Formula & Symmetry & Functional & Remark & net magnetic moment μ [μB per atom] \\
\hline
CsAu3Sn4 & P-3m1 & DFT (r2SCAN) & - & 0.00 \\
Ti2Pd2In & No. 127 & DFT (r2SCAN) & the magnetic order is undecided & 0.00 \\
BaTcSi & No. 129 & DFT-PBE & - & 0.00 \\
Li3(SO4)Br & No. 186 & DFT (r2SCAN) & - & 0.00 \\
Rb2BiCl4F & No. 63 & r2SCAN+rVV10 & - & 0.00 \\
Cs3Ho2Cl9 & R-3c & r2SCAN+rVV10 & 4f moments left out & 0.00 \\
Hg2SCl2 & No. 122 & DFT (r2SCAN) & - & 0.00 \\
BaRu2Al9 & No. 191 & DFT (r2SCAN) & - & 0.00 \\
ThCr2Si2-type SmNi2As2 & - & DFT (r2SCAN) & 4f moments left out & 0.00 \\
ordered Ba0.5Sr0.5ZrO3 & No. 225 & r2SCAN+rVV10 & - & 0.00 \\
GaRhCl6 & C2/c & DFT (r2SCAN) & - & 0.00 \\
La3Ga & No. 221 & DFT-PBE & - & 0.00 \\